We ran DFT-LDA on the (100) surface of Tl3SeF (P21/m) (15.2 Å film) (remark: doubtful: it includes the strain energy of another functional's geometry) and found that its surface energy is 0.26 J/m².
When the point defect Ga_Al in Al₂LaBaGe₂ (P-3m1) (1 of 8 replaced) is calculated with HSE, the density of states within about 0.4 eV of the Fermi level is 0.353 states/eV per atom.
We ran r²SCAN on Al₄CuRh₅(110) surface (P4/mmm) (film thickness 8.4 Å) and found that its work function is 4.79 eV.
When Ni₄CaSb₂ (P4₂/mnm) is calculated with GGA-PBEsol, the bulk modulus is 119 GPa.
When LiNaSeO₄ (I-4) is calculated with r²SCAN+D3(BJ) (remark: doubtful: it includes the strain energy of another functional's geometry), the formation energy is -1.55 eV per atom.
When a film, in (110) orientation, of SnCsS₃ (approximately 7 Å thick, with O on the outermost S sites) is calculated with r²SCAN, the computed smallest direct gap is 2.425 eV.
We ran vdW-DF-cx on the point defect V_Ta× (site 3 of 3) in MoW₃Ta₃ (Cm) (periodic cell with 28 atoms) and found that its density of states within about 0.4 eV of the Fermi level is 0.718 states/eV per atom.
We ran LAK on AlGaN₂(100) surface (Pna2₁) (film thickness 8.2 Å) and found that its computed smallest direct gap is 2.733 eV.
When NiRh₄ (I4/m) is calculated with HSE (remark: doubtful: it includes the strain energy of another functional's geometry), the formation energy is 0.08 eV per atom.
We ran r²SCAN on Zn₃MgO₄ (P2₁/m) and found that its lattice constant a is 5.203 Å, its lattice constant b is 3.009 Å, its lattice constant c is 9.974 Å, its density is 6.142 g/cm³, its mean distance to the nearest neighbour is 2.114 Å and its β of the conventional cell is 99.98 °.
When Bi₄TeSe₃S₂ (Cm) is calculated with HSE06+D3, the mean distance from Te to its 3 nearest neighbours is 3.001 Å and the mean distance from Se to its 3 nearest neighbours is 2.835 Å.
When RhRu₃Y₂Si₄ (P-4m2) is calculated with HSE, the density of states within about 0.4 eV of the Fermi level is 0.330 states/eV per atom.